Computed values

We ran PBEsol on BaInGa2Ge (No. 44) and found that its min. optical phonon freq. at Γ (imag. as negative) is 61.87 1/cm, its λep is 0.413 and its electronic MFP λe (T = 300 K) is 8.666 nm.
When MoGeSi (Cmmm) is calculated with PET-OMat-S (machine-learned potential), the min. optical phonon freq. at Γ (imag. as negative) is 159.0 1/cm.